## orthorhombic Hf<sub>3</sub>GeO<sub>8</sub> in Pmm2, with the lattice vectors of Hf<sub>3</sub>ZrO<sub>8</sub>
PBE results
mean distance to the nearest neighbour: 1.976 Å
mean distance from the Ge site to its 4 nearest neighbours: 1.927 Å

## CuSnO<sub>2</sub>, two-dimensional (2D) nanosheet, +0.8% in-plane uniaxial strain perpendicular to the shortest lattice vector
PBEsol results
remark: doubtful
density of states within about 0.2 eV of the Fermi level: 0.264 states/eV per atom

## monoclinic Sb<sub>3</sub>V<sub>3</sub>N<sub>8</sub> in Pm
PBE results
mean distance from the Sb site to its 3 nearest neighbours: 2.122 Å

## trigonal ordered MoS<sub>0.25</sub>Se<sub>1.75</sub> in P3m1, biaxially strained by +0.8% in the (0001) plane
PBE+D3(BJ) results
lattice constant a: 3.287 Å
lattice constant c: 25.21 Å
density: 6.818 g/cm³
mean distance to the nearest neighbour: 2.512 Å
shortest distance from Se to its first shell of neighbours: 2.529 Å
longest distance from Se to its first shell of neighbours: 2.538 Å

## hexagonal AgCuAl<sub>2</sub> in P-6m2, biaxially strained by +3% in the (10-10) plane
PBEsol results
density of states within about 0.2 eV of the Fermi level: 0.266 states/eV per atom
mean Fermi velocity: 8.490 10⁵ m/s
energy relative to the unstrained cell: 16.28 meV/atom
mean in-plane stress, positive in tension: 5.639 GPa

## rhombohedral In<sub>4</sub>C<sub>2</sub>Ge in R3m, at a pressure of 2 GPa
rev-vdW-DF2 results
change in volume: -3.916 %

## trigonal CoRuNiSi<sub>6</sub> in P3m1
LDA results
remark: doubtful: it includes the strain energy of another functional's geometry
formation energy: -0.5 eV/atom

## InAuSb2 in P-4m2
SevenNet-l3i5 (machine-learned potential) results
lowest optical phonon at the zone centre (negative if imaginary): 15.62 cm⁻¹